DFT results

TiMoAlC (P-3m1), at 4 GPa | PET-OMat-S (machine-learned potential) | lowest optical phonon at the zone centre (negative if imaginary) 92.12 cm⁻¹